When NiHfSb (space group Pmma) is calculated with HSE06+D3(BJ) (remark: doubtful: the average over energy may be far from the value at the Fermi level itself, and can even change the other way), the electronic density of states near the Fermi level (within about 0.4 eV) is 0.441 states/eV per atom.

We ran PET-MAD-S 1.6 (machine-learned potential) on AlTa₃ (space group Cmcm) and found that its formation enthalpy is -0.15 eV per atom. Experiment gives AlTa3 (phase not stated) a formation enthalpy of -37.2 kJ/mol (298 K, Knudsen effusion mass spectrometry).

When the H_O defect (next to 1 In and 2 Ta) in wolframite indium tantalate (space group P2/c) (3.12% H-doped) is calculated with DFT-HSE06, the calculated width of the largest electronic gap close to EF is 4.163 eV, the calculated E_gap (HOMO-LUMO) is 0.831 eV, the M_tot per cell is 1 Bohr magnetons and the largest local spin magnetic moment μ_spin is 0.149 Bohr magnetons.

When the Ni_Cr defect in CrV₇ (space group I4/mmm) (1/4 substitution) is calculated with HSE12, the electronic density of states near the Fermi level (within about 0.4 eV) is 0.861 states/eV per atom.

We ran PBEsol+SOC on the (10-11) surface of Al₄Pt₂Ti (space group R-3m) (10.9 Å thick) and found that its electronic density of states near the Fermi level (within about 0.2 eV) is 0.614 states/eV per atom, its largest local spin magnetic moment μ_spin is 0.310 Bohr magnetons and its largest magnitude of the atomic orbital moment μL is 0.008 Bohr magnetons.

We ran DFT-HSE06 on In₃Rh₂ (space group P-3m1) (remark: doubtful: it includes the strain energy of another functional's geometry) and found that its formation enthalpy is -0.55 eV per atom.

We ran DFT-HSE06 on a neutral Y-on-Te antisite in YAsTe (space group P4/nmm) (48-atom cell) (remark: doubtful: the cells may differ in a second way, such as a distortion that only some of them made, so their differences needn't come from the stated change) and found that its electronic density of states near the Fermi level (within about 0.4 eV) is 0.152 states/eV per atom.

When a two-dimensional (2D) nanosheet of Pt₂HfS₆ (space group R-3) (3-layer stack) is calculated with r2SCAN+D3(BJ)-ATM, the mh* (harmonic average over directions) is 0.892 m_e.

We ran DFT-PBEsol on a neutral Pd vacancy (site 1 of 5) in CrPd14Te (space group P4/mmm) (32-atom cell, from the pure elements) and found that its E_form is 1.52 eV.

We ran DFT-PBEsol on the (110) surface of Rh₅ZrSc₄ (space group P4/mmm) (4.5 Å thick) and found that its surface energy σ is 1.68 J/m².

When a (11-20) film of PtPdNi2 (about 8 Å thick, with Zn for the outermost Pd) is calculated with BEEF-vdW, the calculated bandgap is 0.00 eV.

When the (110) surface of InAgAu (space group I4mm) (9.0 Å thick) is calculated with DFT-HSE06 (remark: doubtful), the vacuum work function is 4.24 eV.

We ran MACE-MPA-0 (machine-learned potential) on U₂SiGeO₈ (space group I-4) and found that its average volume per atom is 11.9 Å3/atom.

We ran MACE-MPA-0+D3(BJ) (machine-learned potential) on the neutral S_Te defect in Hf₃S₂Se₂Te₂ (space group C2) (27-atom cell, μi = μi(pure element)) and found that its E_form is -1.29 eV.

When the (100) surface of InMg₂SrGe (space group I4mm) (4.5 Å thick) is calculated with DFT-PBEsol, the calculated bandgap is 0.00 eV.

When the (110) surface of NbTiSi₄ (space group C2/m) (10.2 Å thick) is calculated with r2SCAN+D3(BJ), the vacuum work function is 3.57 eV.